Simulation summary

At the HSE06 level, a neutral In vacancy (VIn) in La3InSn3 (space group P-1) (28-atom host supercell) shows an average DOS within approximately ±0.4 eV of the Fermi level of 0.572 states/eV per atom. At the TM level, BaPd2Bi3 (space group R-3m) shows an average DOS within approximately ±0.4 eV of the Fermi level of 0.397 states/eV per atom. According to r2SCAN, a (001)-oriented surface of Pd2Au5Ag2 (space group C2/m) (d_slab = 8.1 Å) (remark: doubtful) has an average DOS within approximately ±0.2 eV of the Fermi level of 0.243 states/eV per atom. At the PBEsol level, HfTiMoNi (space group F-43m) shows a K_0 of 176 GPa. According to HSE06, a (11-20)-oriented surface of LiBa2AgP2 (space group P-6m2) (d_slab = 6.7 Å) has a VBM depth below vacuum of 3.13 eV. At the r2SCAN+SOC level, a (100)-oriented surface of TaNb2Ru5 (space group Pbam) (d_slab = 10.8 Å) shows an electron work function of 4.13 eV. According to r2SCAN, an Au-on-Hg substitution (AuHg) in β-HgS (on 1 of 27 sublattice sites) has a lattice parameter a of 5.917 angstrom, an average of the 4 shortest interatomic distances from the doping site of 2.473 angstrom and a change in average atomic volume of -0.642 %. At the HSE06 level, a neutral In-on-Pd antisite defect (InPd) (site 1 of 5) in WPd12In3 (space group P4/mmm) (32-atom host supercell) shows an average DOS within approximately ±0.4 eV of the Fermi level of 0.314 states/eV per atom. According to optPBE-vdW, the (111) surface of Ni8N (space group Fm-3m) (12.3 Å film) has an average DOS within approximately ±0.2 eV of the Fermi level of 1.502 states/eV per atom, a spin polarization P close to the Fermi level of -43.62 % and a largest local magnetic moment (spin contribution) of 0.673 μ_B. According to HSE06+D3(BJ), a Br-on-S substitution (BrS) (site 3 of 7) in ZrSn3S7Se (space group P1) (on 1 of 14 sublattice sites) has a calculated widest band gap in the vicinity of the Fermi level of 0.532 eV and a calculated HOMO-LUMO gap of 0.000 eV. At the PBEsol level, Ca2Rh2Zn (space group C2/c) shows a mean atomic volume of 19.9 Å^3/atom. At the r2SCAN level, a neutral Ga vacancy (VGa) (next to 4 P) in Ga8P3As2Sb3 (space group P3m1) (48-atom host supercell) shows a calculated HOMO-LUMO gap of 0.000 eV.